According to LAK on r2SCAN geometries, an O atom (bonded to 1 In, 1 Ga and 1 Zn; 2.90 Å from the defect) at an O vacancy holding one H (charge +1; as H on metal; the missing O was bonded to 2 In, 1 Ga and 1 Zn; nearest metals Ga at 1.8 Å, Zn at 2.0 Å, In at 2.5 Å, In at 3.1 Å and In at 3.7 Å) in amorphous InGaZnO4 of low density (5.24 g/cm³) (remark: such values missed their lab check; a learned potential made the glass) has a nuclear quadrupole coupling constant C_Q of ¹⁷O of 4.97 MHz. At the transition-state theory on ωB97M-V//r2SCAN+rVV10 level, the reaction O-H* + Ru(acac)2(CO)2 → O-Ru(acac)(CO)2* + Hacac (Ru(acac)2(CO)2 = bis(acetylacetonato)dicarbonylruthenium) at a full inhibitor layer of (dimethylamino)trimethylsilane (bound by SiMe3(NMe2) + H* → SiC3H9* + C2H7N; 0.7 per nm²) on methylated amorphous SiO2 (a model of SiOCH), with 2.8 Si-CH3 and 1.4 OH per nm² (1.45 nm² cell, gas at 10 Pa) (remark: not checked against measurements; from a constrained structure, not a true saddle; one patch of a glass that a learned potential made; the slab may have a lower form; the top may be a constrained point on the way into the layer; with estimated vibrations) shows an Arrhenius activation energy for reaction from the adsorbed state (250 °C) of 2.06 eV, a log k (base 10, k in s⁻¹) for the surface reaction from the adsorbed state at 250 °C of -8.2, a log kb (base 10, backward reaction, s⁻¹) at 250 °C of 4.7 and a log10 γ (γ = reaction probability per collision) at 250 °C of -17.9. At the rev-vdW-DF2 level, the band of the symmetric C-H stretch of CH3 bonded to Si (3 modes per cell) at the reacting site after the step Si-H* + SiMe3(NMe2) → Si-SiMe3* + HNMe2 on 4H-SiC(0001) slab with one H adsorbed on every first-layer Si atom (in-plane cell area of 1.0 nm²) (remark: the product may have lower forms) shows an ω_harm (intensity-weighted mean) of 2928 cm⁻¹. At the DFT-r2SCAN level, hcp Ru (11-24)[1-100] symmetric tilt grain boundary containing S (on the most open Ru site of the GB, 1 solute/0.65 nm²) (remark: this method missed its lab check) shows a solute binding energy relative to a substitutional site in bulk Ru, negative if bound of -1.21 eV. According to r2SCAN on HSE06 geometries, a hafnium vacancy defect in HfO2 (hafnia) in Pca21, No. 29 (charge -1, spin 1/2, about C1 symmetry, nucleus: Hf with 7 O at 1.98 to 2.27 Å, 4.59 Å from the atom with the most spin) (remark: the state is in doubt; the electron may be partly the host's own; the isotropic part lacks core polarization) has an A_iso(¹⁷⁷Hf) of -0.36 MHz and a dipolar ¹⁷⁷Hf hyperfine coupling constant T (A∥ = a_iso + 2T) of 0.91 MHz. At the r2SCAN (VASP) level, substitutional Se on the Si site at the I3 (T2) (0001) stacking fault in Si (silicon) in P63/mmc, No. 194 (0 charge state, referenced to the corresponding site in the bulk) (remark: not checked against measurements) shows an E_seg (hexagonal stacking, 1.2 Å from the fault midplane) of 0.108 eV, a segregation energy in a cubic-stacked layer 2.0 Å from the fault centre of -0.012 eV, a segregation energy in a cubic-stacked layer 4.3 Å from the fault centre of 0.018 eV, an E_seg (hexagonal stacking, 5.1 Å from the fault midplane) of 0.180 eV and an E_seg (hexagonal stacking, 13.8 Å from the fault midplane) of 0.007 eV. According to optB88-vdW//r2SCAN+rVV10, the reaction N-H* + MoCl5 → N-MoCl4* + HCl at a full inhibitor layer of 1,2-ethanedithiol (bound by ethanedithiol + NH2* → C2H5S2* + NH3; 3.4 per nm²), less one molecule per cell, on a-Si3N4 slab terminated by NH2 (4.3 nm⁻²) and NH (4.3 nm⁻²) (A = 1.16 nm² per cell) (remark: not checked against measurements; its edge-sharing tetrahedra may be unusually reactive; one patch of a glass that a learned potential made; the reference layer relaxed to a lower form; the separated products may be too high; the slab has a lower form) has a reaction energy from the separated reactants to the separated products of -0.05 eV.